Simulation summary

CoTi2Ge2 (space group P4/mbm) by r²SCAN -> E_form -0.52 eV atom⁻¹
Ga2SnTe (space group I-42d) by HSE06 -> E_form -0.20 eV atom⁻¹